{"compound": "NiPtSe4", "space_group": "P1", "method": "PET-OMat-S (machine-learned potential)", "remark": "doubtful: it includes the strain energy of another functional's geometry", "formation energy per atom [eV atom⁻¹]": -0.3}
{"compound": "Ca₁₂Sn₂SiGeO₄", "space_group": "Pmm2, orthorhombic", "method": "SevenNet-l3i5+D3(BJ) (machine-learned potential)", "formation energy per atom [eV atom⁻¹]": -1.7}